First-principles data

Task: estimate the r2SCAN molecular dynamics result for the recoil ejection of Cl from the surface of Si(100)-(2×1), with one H on each dimer atom, then modified (added HCl: 5.1 per nm²) (kick along the outward normal to the Cl atom, which has 1 Cl-Si bond to the surface and is outermost, 1.18 nm² cell at 0 K, one trajectory after a recoil of 4.585 eV, the departing fragment being the kicked atoms with any ligands that hung on them, less any that have broken away).
Answer: height gained by the departing fragment at t = 297.62 fs 3.52 Å and height gained by the departing fragment at t = 471.42 fs 4.00 Å